When W (-2.25% uniaxial strain along [111], other dimensions held) is calculated with DFT-LDA, the mean Fermi velocity is 8.217 10⁵ m/s.